crystal & space group & functional & remark & alloy formation enthalpy from the C2/m parent compounds CsMgTlTe2 and CsMgKTe2 [meV/atom] \\
\hline
Cs2Mg2KTlTe4 & Cm & r2SCANh & doubtful: it includes the strain energy of another functional's geometry & 5.153 \\